PW91 run on HfZr3N4 (P-3m1, trigonal), P-3m1-ordered, unlike-pair fraction 25% (remark: doubtful: it includes the strain energy of another functional's geometry) finished: energy difference ΔE with respect to the P-6m2 ordered configuration = 0.083 meV/atom
PET-OMat-S (machine-learned potential) run on WMo (Ama2, orthorhombic), -1.2% axial strain in the [010] direction finished: elastic strain energy = 1.845 meV/atom, uniaxial stress (tension positive) = -3.020 GPa
PET-OMAD-S (machine-learned potential) run on PbZn2N2 (P-3m1) finished: elastic stiffness c44 = 53.04 GPa, Poisson's ratio (Hill) = 0.309, longitudinal sound speed in the polycrystalline material = 4.523 km s⁻¹, v_t (polycrystal) = 2.378 km s⁻¹, elastic Debye temperature θ_D = 331.5 K
DFT (PBE) run on PbTe (P63/mmc), -4.5% biaxial strain in the (0001) plane finished: length of lattice vector a = 4.364 Å, c-axis lattice parameter = 8.282 Å, ρ_calc = 8.140 g/cm³, average nearest-neighbor distance = 3.261 Å, minimum distance from Pb to its nearest neighbors = 3.261 Å, maximum first-shell Pb–neighbour separation r_max = 3.261 Å [measured: unstrained PbTe (Fm-3m): density 8.16 g/cm³ (300 K)]